We ran HISS on CsLiPdO2 (C2/m) and found that its calculated minimum vertical band gap is 3.052 eV and its m$_h$* (harmonic average over directions) is 2.321 m_0.